Calculated properties

* Pd$_{2}$Si (palladium silicide) (P$\bar{6}$2m), oxygen interstitial migration, in the fastest direction, along [001], under 1 bar of O2, as if the solution stayed dilute and no compound formed: PBEsol + harmonic transition-state theory on rescaled r²SCAN geometries and vibrations (remark: not checked against measurements; one saddle of the network is mostly a move of host atoms, with an assumed prefactor; reaching this path from the most stable site may cost more) log10 of the permeability in atoms/(m s) (100 °C) 6.0, log10 of the permeability in atoms/(m s) (400 °C) 11.4, log10 of the permeability in atoms/(m s) (800 °C) 14.0
* Rh (rhodium) (Fm$\bar{3}$m), iodine interstitial migration, on the way I takes a site of Rh and pushes that atom out, under 1 bar each of HI and H2, as if the solution stayed dilute and no compound formed: r²SCAN+rVV10 + harmonic transition-state theory on rescaled r²SCAN geometries and vibrations (remark: not checked against measurements; the small cell strains the interstitial, raising its energy; the small cell strains the saddle, raising its energy; one saddle of the network is mostly a move of host atoms, with an assumed prefactor; the barrier differs much at the rougher settings that chose the path) log10 of the permeability in atoms/(m s) (100 °C) -109.6, log10 of the permeability in atoms/(m s) (400 °C) -52.9, log10 of the permeability in atoms/(m s) (800 °C) -26.6
* TiAl$_{3}$ (titanium trialuminide) (I4/mmm), fluorine interstitial migration, in the fastest direction, within the (001) plane, under 1 bar each of HF and H2, as if the solution stayed dilute and no compound formed: RPBE + harmonic transition-state theory on rescaled r²SCAN geometries and vibrations (remark: not checked against measurements) log10 of the permeability in atoms/(m s) (100 °C) -7.1, log10 of the permeability in atoms/(m s) (400 °C) 3.9, log10 of the permeability in atoms/(m s) (800 °C) 9.1
* Ni$_{2}$Si (dinickel silicide) (Pnma), oxygen interstitial migration, in the fastest direction, along [010], under 1 bar of O2, as if the solution stayed dilute and no compound formed: r²SCAN + harmonic transition-state theory (remark: not checked against measurements) log10 of the permeability in atoms/(m s) (100 °C) 1.9, log10 of the permeability in atoms/(m s) (400 °C) 8.8, log10 of the permeability in atoms/(m s) (800 °C) 12.0
* TiN (titanium nitride) (Fm$\bar{3}$m), iodine interstitial migration, at rest I takes a site of N and pushes that atom out, under 1 bar of I2, as if the solution stayed dilute and no compound formed: r²SCAN+rVV10 + harmonic transition-state theory on rescaled r²SCAN geometries and vibrations (remark: not checked against measurements; the small cell strains the interstitial, raising its energy; the small cell strains the saddle, raising its energy; a lower path may have been missed) log10 of the permeability in atoms/(m s) (100 °C) -237.1, log10 of the permeability in atoms/(m s) (400 °C) -123.6, log10 of the permeability in atoms/(m s) (800 °C) -71.0
* Zr (P63/mmc), N migration by the interstitial mechanism, in the fastest direction, nearly isotropic, under 1 bar of N2, as if the solution stayed dilute and no compound formed: PBEsol + harmonic transition-state theory on rescaled r²SCAN geometries and vibrations (remark: the same calculation in r2SCAN missed its lab check on diffusivities; beyond the dilute limit, so only a formal value) log10 of the permeability in atoms/(m s) (100 °C) 39.6, log10 of the permeability in atoms/(m s) (400 °C) 30.1, log10 of the permeability in atoms/(m s) (800 °C) 25.8
* TaB$_{2}$ (tantalum diboride) (P6/mmm), hydrogen interstitial migration, no tunneling, in the fastest direction, within the (001) plane, under 1 bar of H2, as if the solution stayed dilute and no compound formed: RPBE + harmonic transition-state theory on rescaled r²SCAN geometries and vibrations (remark: not checked against measurements; the real crystal is probably full of vacancies, unlike this ideal one) log10 of the permeability in atoms/(m s) (100 °C) -23.2, log10 of the permeability in atoms/(m s) (400 °C) -4.4, log10 of the permeability in atoms/(m s) (800 °C) 4.3
* RuSi (ruthenium monosilicide) (Pm$\bar{3}$m), chlorine interstitial migration, under 1 bar of Cl2, as if the solution stayed dilute and no compound formed: r²SCAN + harmonic transition-state theory (remark: not checked against measurements; the small cell strains the interstitial, raising its energy; the small cell strains the saddle, raising its energy) log10 of the permeability in atoms/(m s) (100 °C) -113.2, log10 of the permeability in atoms/(m s) (400 °C) -54.9, log10 of the permeability in atoms/(m s) (800 °C) -27.8
* TiAl (titanium aluminide) (P4/mmm), oxygen interstitial migration, in the fastest direction, nearly isotropic, under 1 bar each of H2O and H2, as if the solution stayed dilute and no compound formed: RPBE + harmonic transition-state theory on rescaled r²SCAN geometries and vibrations (remark: not checked against measurements; run without spin, though r2SCAN would give the crystal moments; a lower path may have been missed; reaching this path from the most stable site may cost more; beyond the dilute limit, so only a formal value) log10 of the permeability in atoms/(m s) (100 °C) 16.0, log10 of the permeability in atoms/(m s) (400 °C) 18.2, log10 of the permeability in atoms/(m s) (800 °C) 19.3
* NiAl (nickel monoaluminide) (Pm$\bar{3}$m), oxygen interstitial migration, under 1 bar of O2, as if the solution stayed dilute and no compound formed: RPBE + harmonic transition-state theory on rescaled r²SCAN geometries and vibrations (remark: not checked against measurements; rough, as the barrier is comparable to kT) log10 of the permeability in atoms/(m s) (800 °C) 18.3
* RuAl (ruthenium aluminide) (Pm$\bar{3}$m), chlorine interstitial migration, under 1 bar of Cl2, as if the solution stayed dilute and no compound formed: PBEsol + harmonic transition-state theory on rescaled r²SCAN geometries and vibrations (remark: not checked against measurements; the small cell strains the saddle, raising its energy) log10 of the permeability in atoms/(m s) (100 °C) -61.5, log10 of the permeability in atoms/(m s) (400 °C) -26.2, log10 of the permeability in atoms/(m s) (800 °C) -9.8
* Co (cobalt) (P6$_{3}$/mmc), boron interstitial migration, ferromagnetic, in the fastest direction, within the (001) plane, under 1 bar each of B2H6 and H2, as if the solution stayed dilute and no compound formed: r²SCAN + harmonic transition-state theory on rescaled RPBE geometries and vibrations (remark: the same calculation in RPBE missed its lab check on diffusivities; this functional tends to overestimate metals' moments) log10 of the permeability in atoms/(m s) (100 °C) 5.5